First-principles data

Q: What does PET-OMAD-S (machine-learned potential) give for CaLi₃ in Pm3̄m?
A: The formation enthalpy is 0.1 eV/atom.

Task: estimate the PET-OMat-S (machine-learned potential) result for Al₃NiPtCo in P4mm.
Answer: formation enthalpy -0.7 eV/atom

Task: estimate the GGA-PBEsol result for Nb₂ZrC₃ in P3̄m1.
Answer: formation enthalpy -0.8 eV/atom

Task: estimate the DFT-LDA result for ordered Cs₀.₂₅Na₀.₇₅I in Pm3̄m.
Answer: formation enthalpy -1.5 eV/atom

Q: What does r2SCAN meta-GGA give for AlBaSi in P6̄m2?
A: The formation enthalpy is -0.5 eV/atom.

In the lab, SrO (Fm-3m) shows a formation enthalpy of -592 kJ/mol (NaCl type, 298 K).
Task: estimate the GGA-PBEsol result for rock-salt strontium monoxide.
Answer: formation enthalpy -2.8 eV/atom

Task: estimate the PET-OMat-S (machine-learned potential) result for zinc silicon nitride in R3̄m.
Answer: formation enthalpy -0.4 eV/atom

In experiments on LiAl (Fd-3m), the formation enthalpy is -13 kcal/mol (298 K).
Q: What does PBE+D4 give for beta-LiAl in Fd-3m?
A: The formation enthalpy is -0.2 eV/atom.

Task: estimate the PET-OMAD-S (machine-learned potential) result for NbV₂HfN₄ in P6̄m2.
Answer: formation enthalpy -1.4 eV/atom

Q: What does GGA-PBEsol give for ScGaAl2N4 in R3m?
A: The formation enthalpy is -1.2 eV/atom.

Task: estimate the GGA-PBEsol result for VTaN in P3m1.
Answer: formation enthalpy -1.0 eV/atom

Q: What does GGA-PBEsol give for TaHf₂C₂N in P3̄m1?
A: The formation enthalpy is -1.2 eV/atom.